DFT results

Crystal & Space group & Case & Functional & Remark & Highest zone-center phonon frequency [cm⁻¹] \\
\hline
Zr-Pt-Ni compound ZrPtNi$_{4}$ & No. 216 & at 2.5 GPa & PET-OMat-S (machine-learned potential) & without LO-TO splitting & 381 \\
Cs$_{2}$Y$_{2}$CaMgSe$_{6}$ & No. 38 & - & PET-MAD-S 1.6 (machine-learned potential) & without LO-TO splitting & 332 \\
silver copper gallium selenide (AgCuGa$_{2}$Se$_{4}$) & No. 82 & at 6 GPa & HISS & without LO-TO splitting & 292 \\
Au-Ag-Cu compound Au$_{2}$AgCu & No. 65 & - & HSE06 & without LO-TO splitting & 189 \\